Simulation summary

trigonal CaRhPtO6 (space group P312) by HSE06 (remark: without LO-TO splitting) => top zone-centre optical mode 675 cm⁻¹
trigonal Sn4Ge7Si (space group P3m1) by MACE-MPA-0 (machine-learned potential) => bulk elastic modulus 61 GPa
Sc2CuSn (space group P4/mmm) by r2SCAN => DOS near E_F (about ±0.2 eV) 0.704 states/eV per atom, mean carrier speed at the Fermi energy 3.164 10⁵ m/s, direction-averaged ω_p 3.487 eV, bare in-plane plasma frequency ω_p,ab 3.939 eV, ω_p ∥ c 2.336 eV, mean ρ_0 × λ over crystal directions 15.95 10⁻¹⁶ Ω m²
tetragonal IrRhPt10 (space group I4/mmm) by r2SCAN+SOC => DOS near E_F (about ±0.4 eV) 1.350 states/eV per atom
orthorhombic zirconium molybdate by r2SCAN+SOC => theoretical E_gap 3.62 eV
rhombohedral RuCo2Ni2 (space group R-3m), (0001) in-plane biaxial strain of +1.6%, no out-of-plane cell relaxation by PBEsol => net magnetization 0.86 μB/atom
monoclinic cesium nitrite (space group C2) by HSE06 => theoretical direct gap E_g,dir 4.671 eV
La2Pd2O5 (space group P42/m) by r2SCAN+D3(BJ)-ATM => low-frequency dielectric constant 17.3
TiIn3 (space group I4/mmm) by PET-OMat-S (machine-learned potential) => lowest zone-center optical phonon frequency (negative if imaginary) 73.85 cm⁻¹
WC-type ZrS (space group P-6m2), +2% biaxial strain in the (10-10) plane by HSE06 => DOS near E_F (about ±0.2 eV) 0.044 states/eV per atom, E_strain 12.63 meV atom⁻¹, direction-averaged in-plane stress σ_ip (positive for tension) 5.707 GPa
Mg2Zn2Se3Te (space group Cm) by PBEsol (remark: doubtful) => harmonic average of the effective mass of holes over crystal directions 0.381 m_0
rhombohedral V5Si (space group R-3m) by SevenNet-0 (machine-learned potential) => ΔH_f -0.14 eV/atom
Pb2CdSeSTe (space group Cm) by r2SCAN => D_calc 7.577 g/cm3, average nearest-neighbor distance 2.943 Å, lattice parameter a 22.32 Å, b lattice parameter 4.288 Å, c 7.433 Å, conventional unit-cell parameter β 109.4 degrees
monoclinic Mg2CdHgZnSe5 (space group Cm) by r2SCAN => ΔH_f -0.95 eV/atom
rhombohedral Sn2Si7C (space group R3m), -1.5% (0001) biaxial strain by GFN1-xTB (tight binding) => E_strain 5.108 meV atom⁻¹, direction-averaged in-plane stress σ_ip (positive for tension) -2.334 GPa
monoclinic AsSeI (space group P2_1/m) by CAM-B3LYP => theoretical direct gap E_g,dir 4.028 eV